DFT results

According to r2SCAN+rVV10, perovskite BaTiO3 with 1 Bi and 1 K for Ba per 8 formula units (lowest arrangement found, stress-free, space group Cm) (remark: not checked against measurements; functionals give different space groups) has a mean bond length of Ba of 2.816 Å, a shortest bond of Ba of 2.724 Å, an effective coordination number of Ba of 11.5, a largest displacement of Ba from its ideal site of 0.24 Å, a mean bond length of K of 2.856 Å and a shortest bond of K of 2.829 Å.